Within DFT-r2SCAN, Ni2PdBe2 (I4/mmm, #139) is found to have a ΔH_f of -0.37 eV/atom.